[DFT (r2SCAN)] cubic AlTaCo2 (Fm-3m): misfit strain for the best simple symmetry-preserving match to Ge(001) = 4.2 %
[DFT (r2SCAN)] tetragonal MgBaSiO4 (I-4): misfit strain for the best simple symmetry-preserving match to Ge(001) = 2.9 %